Computed values

HSE06-D3(BJ)//r²SCAN+rVV10 with a CCSD(T) cluster correction gives the reaction PH3(g) → PH2* + H* (dissociative adsorption) at the two atoms of one dimer (bare Si and bare Si) on otherwise Br-covered Si(001)-2×1 (2.36 nm² cell) (remark: not checked against measurements) an adsorption energy before reaction (negative if bound) of -1.46 eV and an E(product) − E(separated reactants) of -2.49 eV.
RPBE//r²SCAN+rVV10 gives the etch step (*O)3Zr(OH) + HCl(g) → (*O)3ZrCl + H2O(g) (HCl replacing OH; Zr in place of the reacting Si atom) on α-cristobalite SiO2(101) with 4.9 single silanols per nm² (1.63 nm² cell) (remark: not checked against measurements; a lower adsorbed state, with the proton already passed, may exist) a reactant adsorption energy (negative if bound) of -0.18 eV.